First-principles data

Formula, Space group, Method, Calculated VBM–CBM gap [eV]
KCu3Ni3Sc(P2O7)4, P2, r²SCAN+U, 1.97